Simulation summary

With r2SCAN meta-GGA, we obtain for PaFeSi2 in Pnma a dNN(Fe–Si) of 2.28 Å and a dNN(Pa–Fe) of 2.91 Å.

With r2SCAN meta-GGA, we obtain for Sc6As2P3S in C2/m a dNN(Sc–P) of 2.63 Å, a dNN(Sc–As) of 2.69 Å and a dNN(Sc–S) of 2.69 Å.

Calculations on Sc2Al in I4/mmm with r2SCAN meta-GGA yield a dNN(Sc–Al) of 2.97 Å.

Calculations on AgPt2S4 in P2/m with r2SCAN meta-GGA yield a dNN(Pt–S) of 2.32 Å and a dNN(Ag–S) of 2.51 Å.

With r2SCAN meta-GGA, we obtain for GaCr5S8 in Cm a dNN(Cr–S) of 2.34 Å and a dNN(Ga–S) of 2.91 Å.

Calculations on ScHfFe2 in Fm-3m with r2SCAN meta-GGA yield a dNN(Hf–Fe) of 2.75 Å and a dNN(Sc–Fe) of 2.75 Å.

With r2SCAN+rVV10, we obtain for Ba2AgAu3Bi4 in P-4m2 a dNN(Au–Bi) of 2.77 Å, a dNN(Ag–Bi) of 2.90 Å and a dNN(Ba–Ag) of 3.74 Å.

With r2SCAN+U, we obtain for Sc2TiVO6 in R3 a dNN(Ti–O) of 1.92 Å, a dNN(Sc–O) of 2.03 Å and a dNN(V–O) of 2.09 Å.

Calculations on K2BaZn2O4 in C2/m with r2SCAN meta-GGA yield a dNN(Zn–O) of 1.88 Å, a dNN(Ba–O) of 2.65 Å and a dNN(K–O) of 2.67 Å.

With r2SCAN+rVV10, we obtain for TlInP2Se6 in P-1 a dNN(P–Se) of 2.14 Å, a dNN(In–Se) of 2.71 Å and a dNN(Tl–Se) of 3.21 Å.

With r2SCAN meta-GGA, we obtain for Zr6RhSe2 in P-62m a dNN(Zr–Rh) of 2.64 Å and a dNN(Zr–Se) of 2.87 Å.

With r2SCAN meta-GGA, we obtain for MgCuAl4 in Cmcm a dNN(Cu–Al) of 2.44 Å, an Al–Al nearest-neighbor distance of 2.70 Å and a dNN(Mg–Cu) of 2.79 Å.